orthorhombic F2Se3SnSr2 in Pnma, No. 62 | DFT (r2SCAN) | ε(0): 11.7
orthorhombic CsNa3P4O12·4H2O in Imm2, No. 44 | DFT (r2SCAN) | ε(0): 5.3
MgRh2SnO6 in R3 | DFT (r2SCAN) | ε(0): 11.8
trigonal As2Mg2Zn in P3m1, No. 156 | DFT (r2SCAN) | ε(0): 26.1